Computed values

At the mBEEF level, BaCrS<sub>2</sub> (P4/nmm, No. 129) shows a net magnetic moment of 1.00 μB per atom. At the r²SCAN level, HgCr2O4 (I41/amd) (-3% biaxial strain in the (100) plane, other dimensions held) shows a net magnetic moment of 0.00 μB per atom. At the mBEEF level, Co<sub>5</sub>Si (P-3m1, No. 164) shows a net magnetic moment of 1.40 μB per atom. According to r2SCAN-L, PtNO2F6 (Cmmm) has a net magnetic moment of 0.10 μB per atom.